At the PBE+D3(BJ) level, a sheet of SnS2 shows an ionization energy of 6.76 eV.
At the DFT (PBE) level, a two-dimensional crystal of WSSe (two stacked monolayers, same orientation, sulfur over hollow sites) (remark: doubtful) shows an ionization energy of 4.19 eV.